First-principles data

Calculations on WPt2(031) (space group Immm) with DFT-PBEsol yield a surface energy of 2.70 J/m².